r2SCAN+U+rVV10 gives CrI2F2 (Cmmm) a computed band gap of 0.00 eV.